## gas-phase dissociation Nb(OMe)2 → Nb(OMe) + OCH3
r2SCAN-D4//ωB97X-D3(BJ) results
remark: not checked against measurements
bond dissociation energy at 0 K: 4.95 eV

## aqueous cleavage of the Si-O bond of SiF3-OGe(OH)3 (a cluster model of SiGe's oxide) by water (helped by H3PO4), microsolvated by 3 extra waters, 1 mol/L etchant, associative route
ωB97M-V/SMD//B3LYP-D4 results
remark: this method missed its lab check
product complex (PC) electronic energy relative to infinitely separated reactants: -39.4 kJ/mol